Computed values

Formula & Symmetry & Case & Functional & Remark & Result \\
\hline
HF/HCl etching of the Si–O bond of Si(OH)$_2$–O in the cyclic cluster Si(OH)$_2$O(SiH$_2$O) modelling strained SiO$_2$, in aqueous solution & - & 3 more waters included explicitly, 1 mol dm⁻³ etchant with its components already associated, proceeds associatively & ωB97M-V/SMD//B3LYP-D4 & this method missed its lab check & E$_{elec}$(RC) rel. to isolated reactants -50.1 kJ/mol; electronic energy of TS1 (Si–F bond formation) relative to the isolated reactants -35.1 kJ/mol; electronic energy of the exit-channel complex relative to the separated-reactant asymptote -178.5 kJ/mol \\
the reaction Ni(CH2CHCH2)(Cp)* → Ni(CH2CHCH2)* + (Cp)* on Al/Ni-terminated NiAl(110) precovered with 5.3 CH3 per nm² & - & 0.94 nm² cell & rev-vdW-DF2 & the saddle has no imaginary mode on a rigid slab; a lower path may have been missed; DFT didn't follow the whole path & Ni–C distance in the transition state, breaking bond 2.13 Å; net charge on the adsorbate at the saddle point (Bader partitioning) -0.52 e; zero-point vibrational energy correction to the forward reaction barrier -0.08 eV \\
alpha-Al2O3 & R-3c & Ga on Al's site next to Zn on Al's site, charge -1, atom: Ga with 6 O at 1.87 to 2.11 Å, part of the defect & PBEsol ΔSCF on r2SCAN geometries & such values missed their lab check, which had only other elements & Ga 2p binding energy minus that of gallium substituting for aluminum in charge state 0 -0.50 eV \\
silicon nitride wet-etch step in which water, aided by H$_3$PO$_4$, cleaves the Si-N bond of the model cluster SiF$_3$-NHSiF$_3$ in aqueous solution & - & 1 M etchant, 3 more waters treated explicitly, associative channel, distinct from the lowest-lying path found & PBE0-D3(BJ)/SMD//B3LYP-D4 & this method missed its lab check; rough, as a constrained structure stands in for a saddle; ωB97M-V's Si-N barriers are far below those from measured etch rates & Gibbs free energy barrier at 25 °C (largest rise from the reactants or any preceding minimum) 29.4 kJ/mol \\
H$_3$PO$_4$ attack on a HfF$_3$-OHf(OH)$_3$ cluster representing HfO$_2$ with Hf–O bond rupture in aqueous medium & - & 1 M etchant, 3 extra explicit solvent waters, competing path to the lowest found, bond from metal to incoming group forms first & r2SCAN-D4/SMD//B3LYP-D4 & this method missed its lab check; the metal has fewer neighbors than in many solids, so may react far more easily than its film; the metal may hold too few waters; ωB97M-V's barriers on metals are below measured ones; forms with a further bridge, which can be much lower, were left out & Gibbs free energy barrier at 25 °C (largest rise from the reactants or any preceding minimum) 46.5 kJ/mol \\
Ti substituting for Al in a stack of amorphous Al$_2$O$_3$ sandwiched between Mo(110) electrodes, with 6.2 nm⁻² of excess O & - & N = 8.9×10¹³ cm⁻², a-Al$_2$O$_3$ site coordinated to 4 O, 9.4 Å from the electrode's outermost plane at interface 2 & r²SCAN & one site in one model & minimum bond length at the Ti atom (Ti–O bond) 1.780 Å \\
surface AlH(CH$_3$)$_2$ splitting into AlH(CH$_3$) and CH$_3$, all adsorbed, on Al/Sc-terminated Al$_3$Sc(111) precovered with 5.2 I per nm² & - & slab cell with a surface area of 1.16 nm² & rev-vdW-DF2 & this method missed its lab check on clean surfaces' barriers; only an estimate, as no saddle converged & E$_a$ of the reverse step, with the products adsorbed apart as the reference 0.86 eV; saddle-point energy with respect to the gaseous reactant -0.34 eV \\
monoclinic HfO$_2$ & - & magnesium-for-hafnium substitution adjacent to a tin-for-hafnium substitution, charge -1, spin 1/2, about C1 symmetry, nucleus: O with 3 Hf at 2.03 to 2.16 Å, 2.81 Å from the atom with the most spin & PBEsol on HSE06 geometries & this charge is never the stable one & isotropic hyperfine parameter a for ¹⁷O -4.64 MHz; anisotropic ¹⁷O hyperfine coupling constant b (A∥ = a + 2b) -9.82 MHz; C$_Q$(¹⁷O) -1.11 MHz; Voronoi spin population of the atom 0.062 electrons \\
β-Ga$_2$O$_3$ & C2/m & calcium-for-gallium substitution adjacent to a hafnium-for-gallium substitution, charge +1, spin 1/2, on the Ga site with 6 O at a mean 2.00 Å and the Ga site with 6 O at a mean 2.00 Å, about C1 symmetry, nucleus: Ga with 6 O at 1.94 to 2.08 Å, 4.35 Å from the atom with the most spin & r2SCAN on HSE06 geometries & the isotropic part lacks core polarization; in a test radical the isotropic part was over 25% off the all-electron value & A$_{iso}$(⁶⁹Ga) -15.2 MHz; axial hyperfine coupling constant b of ⁶⁹Ga (with A∥ = a + 2b) 0.87 MHz \\
Mo & Im$\bar{3}$m & interstitial nitrogen atom paired with a substitutional sulfur atom on the molybdenum site, pair at 2.84 Å in a cell of 108 lattice sites, no bridging host atoms, 5 Mo in the first shell of N & r²SCAN & - & change in relaxation volume upon pair formation 1.9 Å3; max. displacement of a matrix atom 0.35 Å; Bader charge on N -1.43 e; d$_{min}$(N-Mo) 1.93 Å; Bader charge on S -1.00 e; d$_{min}$(S-Mo) 2.42 Å \\
amorphous oxide of Ga and Zn in the atomic ratio 2:1 & - & Ga atom (bonded to 4 O; 3.19 Å from the defect) at an O vacancy (charge +2; the missing O was bonded to 3 Ga; nearest metals Ga at 1.9 Å, Ga at 1.9 Å, Ga at 2.1 Å, Ga at 3.2 Å and Zn at 3.5 Å) & r²SCAN & such values missed their lab check; a learned potential made the glass; includes a lasting rearrangement of the glass & C_Q (e²qQ/h) of ⁷¹Ga 19.2 MHz; electric field gradient asymmetry parameter 0.42 \\
gaseous BMe2(dmae) & - & name: (2-dimethylaminoethoxy)dimethylborane & ωB97X-D3(BJ) & - & min. B-C distance (centre to ligand) 1.608 Å; longest center-to-ligand B–C distance 1.623 Å; distance between the boron and oxygen atoms 1.467 Å; distance between the boron and nitrogen atoms 1.730 Å; θ_C-B-C 114 deg; smallest C–B–N bond angle 108 deg \\